Calculated properties

## FeRh4Ir in Pmmm
r²SCAN results
states at the Fermi level: 1.25 per eV per atom

## MgZrPt in Pnma
r²SCAN results
field gradient Vzz (Mg): -0.31 ×10²¹ V/m²
field gradient's asymmetry (Mg): 0.69
quadrupole coupling size (Mg): 1.49 MHz
highest NQR line (Mg): 0.415 MHz
field gradient Vzz (Zr): 2.26 ×10²¹ V/m²
field gradient's asymmetry (Zr): 0.29

## SnSeS in Pmn2_1, No. 31
r2SCAN+rVV10 results
electron mass within layers: 0.32 m_e
electron density of states mass: 0.46 m_e
effective density of conduction states at 300 K: 7.7e+18 per cm³
distance to the next conduction band: 0.00 eV
hole mass: 0.83 m_e
hole mass within layers: 0.61 m_e

## RbPt2Te3 in R-3m, No. 166
r2SCAN+rVV10 results
bulk over shear modulus: 1.85
longitudinal sound speed: 2.53 km/s
transverse sound speed: 1.42 km/s
mean sound speed: 1.58 km/s
Debye temperature: 150 K
minimum lattice thermal conductivity: 0.31 W/(m K)

## As3SI7 in Cm, No. 8
r2SCAN+rVV10 results
field gradient Vzz (S): -10.2 ×10²¹ V/m²
field gradient's asymmetry (S): 0.66
quadrupole coupling size (S): 17.1 MHz
highest NQR line (S): 9.14 MHz

## HfTa2Ru3 in P4/mmm, No. 123
r²SCAN results
magnetisation: 0.12 T
spin polarisation at Fermi level: 62 %

## La3Co2In4 in P-6, No. 174
r²SCAN results
electrons per atom (filled shells, In 5s): 1.1
band centre from the Fermi level (filled shells, In 5s): -5.60 eV
electrons per atom (filled shells, In 5p): 2.1
band centre from the Fermi level (filled shells, In 5p): -2.17 eV

## MnHfTe4 in P2/m, No. 10
r2SCAN+rVV10 results
plasma frequency: 2.91 eV
rms Fermi velocity: 4.54 ×10⁵ m/s
resistivity times mean free path: 29.2 ×10⁻¹⁶ Ω m²
lowest plasma frequency: 2.28 eV
highest plasma frequency: 3.32 eV
resistivity times mean free path along best axis: 22.2 ×10⁻¹⁶ Ω m²

## LiLa2HO3 in Immm, No. 71
r²SCAN results
bulk modulus: 133 GPa

## Sc6Ge2SiS3 in C2/m, No. 12
r²SCAN results
electrons per atom (filled shells, Si 3p): 3.3
band centre from the Fermi level (filled shells, Si 3p): -1.76 eV
electrons per atom (filled shells, S 3p): 4.8
band centre from the Fermi level (filled shells, S 3p): -4.69 eV

## Cs2CdU3S8 in R3m, No. 160
r2SCAN+rVV10 results
nearest neighbours (Cd–S): 2.70 Å
nearest neighbours (U–S): 2.70 Å
nearest neighbours (Cs–S): 3.28 Å

## NbVO4 in C2
r2SCAN+U results
electron mass (along b): 0.45 m_e
electron mass (at 2° from a): 0.47 m_e
electron mass (at 2° from the normal to the ab plane): 32 m_e